DFT results

crystal & symmetry & method & lattice thermal conductivity along the most conductive direction at 300 K from the Boltzmann transport equation with HSE06 [W/m-K] \\
\hline
Zn$_3$SeS$_2$ & Cc, monoclinic & DFT-HSE06 & 19.15 \\